Simulation summary

Within DFT (r2SCAN), MgZn₃Se₃Te in P3m1 is found to have a theoretical energy gap of 1.09 eV. SrAu₃Pb in P4/nmm was studied in DFT (PBEsol), where its average volume per atom equals 24.2 Å^3/atom. Within DFT (r2SCAN), WNi₃ in P2₁/m is found to have a density of electronic states g(E) within roughly 0.4 eV on either side of the Fermi level of 0.656 states/eV per atom. IrPd₂Ge₄ in P-1 was studied in DFT (r2SCAN), where its ΔE_f equals -0.29 eV/atom.